Crystal, Symmetry, System, Theory, Remark, Result, observed
tungsten trioxide (WO3), Cmcm, -3% axial strain along [100] at fixed cross-section, r2SCAN meta-GGA, without LO-TO splitting, highest optical phonon frequency at Γ 1030 cm^-1, -
anatase hafnium oxide, I41/amd, -, vdW-DF, doubtful, harmonic average of the effective mass of holes over crystal directions 1.883 mₑ, -
InGa2AlSe6, R3, "(0001) biaxial strain, ε = +1.6%", DFT (PBEsol), -, out-of-plane strain normal to (0001) -1.184 %, -
GeInSbTe4, -, two-dimensional (2D) nanosheet, DFT (PBE), -, enthalpy of formation -0.14 eV/atom, -
K2TaNbO6, P4/mmm, -, HSE06@PBE, -, calculated electronic band gap 3.51 eV, KTa0.5Nb0.5O3 (alloy): band gap 3.6 eV
MgO, Fm-3m, -, rigid-ion Morse (force field), -, compression modulus 169 GPa, "bulk modulus 160 GPa (periclase, isothermal)"
B2NAs, P-6m2, -, rev-vdW-DF2, -, harmonic average of the effective mass of holes over crystal directions 0.104 mₑ, -
TiHf3C3N, R3m, -, MACE-MPA-0 (machine-learned potential), -, compression modulus 270 GPa, -
PtAu, R-3m, -, EAM (force field), -, volume per atom 17.1 Å3/atom, -
SrPbTi2O6, Pmm2, -, MACE-MPA-0 (machine-learned potential), -, volume per atom 14.1 Å3/atom, -
rocksalt tantalum carbide, Fm-3m, "(001) biaxial strain, ε = -2.4%", PET-OMAD-S (machine-learned potential), without LO-TO splitting, highest optical phonon frequency at Γ 648 cm^-1, -
GeBi2Se2Te2, -, "two-dimensional (2D) nanosheet, εyy = +2%, other strain components zero, y in-plane and ⊥ shortest lattice vector", PW91, doubtful, E_vac − EF 4.61 eV, -